Calculated properties

reaction Al(CH3CH(CH2)CH3)3* → Al(CH3CH(CH2)CH3)2* + CH3CH(CH2)CH3* on Al/Sc-terminated Al3Sc(111) precovered with 15.3 Al per nm², cell cross-section 2.03 nm^2 | rev-vdW-DF2 (remark: this method missed its lab check on clean surfaces' barriers; the surface itself rearranges; an adsorbed state may be short-lived; the layer rearranges into a higher form than its reference, and a lower one may exist; no saddle, as the path falls straight to the products; the top lies below the separated reactants or products) | forward barrier on the proposed reaction coordinate, measured from the adsorbed reactant -0.09 eV
pristine Cu(110), one impact of a neutral 25 eV Ar atom, perpendicular impact, aimed 1.25 Å laterally from a surface Cu at the very top and 1.01 Å from a deeper Cu 1.1 Å beneath the top, 0 K slab, at the instant of greatest force on the projectile | PBEsol on r2SCAN geometries (remark: not checked against measurements; one trajectory, not a mean) | E_pot − E_pot(slab at rest, projectile at ∞) 11.97 eV
CH3CHC adsorbate on the Si/Ti-terminated Ti5Si3(0001) facet | r2SCAN+rVV10//rev-vdW-DF2 (remark: the same calculation in rev-vdW-DF2 missed its lab check; run without spin, with rev-vdW-DF2's change with spin added; the program warned about an electronic state) | formation energy relative to CH4(g) and H2(g) 1.96 eV
additional nickel atom in the amorphous MgAl2O4 matrix, charge state +1, ground-state site in each structural model, averaged over models | r²SCAN (remark: a learned potential made the glass) | Q_B(Ni) 0.66 e | net spin moment 1 Bohr magnetons
initially bare W(110), then modified (added O: 21.2 per nm²), recoil ejection of O from the surface, kick along the outward normal to the O atom, which has 1 O-W bond to the surface and is outermost, 0.85 nm² cell at 0 K | r2SCAN+rVV10 on r2SCAN geometries (remark: the same calculation in r2SCAN missed its lab check on differences between elements' cohesive energies) | E_removal (neutral O to infinite separation, unrelaxed) 8.01 eV
one additional N atom incorporated in an amorphous Mo2C matrix, avg. over cells, w/o ZPE | r²SCAN (remark: not checked against measurements; a most stable site has a host atom moved to another place, and a lower one may have been missed; a cell of the glass isn't fully settled; a learned potential made the glass) | incorporation energy per atom at the most stable site (N2 gas reference) -1.21 eV
polar orthorhombic (Pca21) HfO2 with Y on 9.38% of the cation sites and V on 9.38% of the cation sites, fully relaxed, single Hf26Y3V3O64 SQS | r2SCAN+rVV10 | effective coordination number of Y 6.6 | average bond distance of Y to its bonded neighbors 2.262 Å | effective coordination number of Hf 6.3 | average bond distance of Hf to its bonded neighbors 2.115 Å | effective coordination number of V 4.7 | average bond distance of V to its bonded neighbors 1.835 Å
amorphous LaAlO3, reaction Al-O + NH3 → Al-NH2 + H-O of one molecule with one Al-O bond, at the bond with the lowest transition state found | r2SCAN+rVV10 (remark: barely checked against measurements; a learned potential made the glass; probably about 0.2 eV too low, to judge by coupled cluster on molecules; the search is unsure in glasses with a metal) | reaction barrier measured from the molecule's most stable state beside the bond 0.88 eV
vapor-phase ligand metathesis of SiH2F2 with AlH3 giving SiH3F and AlH2F | CCSD(T)//ωB97X-D3(BJ) (remark: not checked against measurements) | enthalpy of the singlet transition state relative to the separated reactants at 298 K -7.1 kJ mol⁻¹
vapor-phase protolysis SiI2(CH3)(N(CH3)2) + HI -> SiI3N(CH3)2 + CH4 | PBE0-D3(BJ)//ωB97X-D3(BJ) (remark: the same calculation in ωB97M-V missed its lab check on activation energies) | enthalpy of the singlet transition state relative to the separated reactants at 298 K 170.3 kJ mol⁻¹
reactant adduct in the vapor-phase protolysis step Sn(OH)3Cl + H2O → Sn(OH)4 + HCl, multiplicity = 1 | PW6B95-D3(BJ)//ωB97X-D3(BJ) (remark: not checked against measurements) | relative enthalpy at 298 K (vs. separated reactants) -47.2 kJ mol⁻¹
atomic B on the Ru(10-11) surface, 1.5 B atoms/nm², most stable site | BEEF-vdW on rescaled rev-vdW-DF2 geometries (remark: the same calculation in rev-vdW-DF2 missed its lab check on pure metals) | binding energy of B to the surface with respect to gaseous BH3 minus 3/2 H2 (negative when exothermic) -1.95 eV
step from cyclo[CCH2CH2CHCHCHCH2CH]* and O* (initial state) to cyclo[CCH2CH2CCHCH2CHCH]* and OH* (final state) on the Ir(100) facet | rev-vdW-DF2 (remark: not checked against measurements) | energy change of the surface reaction, each species adsorbed on its own -0.38 eV
Os2Al3 in I4/mmm, free-standing 0.47 nm diameter [100] nanowire, 4 atoms per repeat, as Al2Os2, 300 K, current along the wire | r²SCAN (remark: not checked against measurements; the relaxation wasn't fully converged; magnetic here, unlike the bulk, perhaps spuriously) | ballistic quantum conductance at ΔE_F = -0.2 eV 3.38 G₀ | ballistic quantum conductance at ΔE_F = -0.1 eV 3.20 G₀ | ballistic quantum conductance at ΔE_F = +0.1 eV 3.49 G₀ | ballistic quantum conductance at ΔE_F = +0.2 eV 3.57 G₀
I-precovered Mo(321) (6.3 I per nm²) with adsorbed Si2H6, cell cross-section 1.11 nm^2 | r2SCAN+rVV10//rev-vdW-DF2 (remark: the same calculation in rev-vdW-DF2 missed its lab check on clean surfaces; the layer rearranges into a higher form than its reference, and a lower one may exist; an adsorbate has partly split; an adsorbed state may be short-lived; it may split as it lands) | adsorption energy (negative values indicate binding) -1.91 eV | shift in adsorption energy vs. the clean surface (positive if weaker) 1.26 eV
Re monomer on monolayer MoTe2 | PBEsol (remark: the same calculation in r2SCAN+rVV10 missed its lab check on metal adatoms; the adatom is metastable, as it's lower once it enters or rearranges the surface) | E_ads (vs. isolated atom, negative = bound) -2.061 eV